Simulation summary

Compound & Space group & System & Theory & Result \\
\hline
ZrHfSe$_{2}$Te$_{2}$ & - & freestanding sheet, +3% in-plane biaxial strain & PBEsol & strain energy 13.97 meV atom⁻¹; average in-plane stress σ$_{2D}$ (+ tensile, − compressive) 1.775 N/m \\
InAlN2 & P3m1 & -2% biaxial strain in the (0001) plane & PET-OMat-S (machine-learned potential) & minimum optical phonon frequency ω$_{min}$ at the Γ point (imaginary modes negative) 142.1 cm⁻¹ \\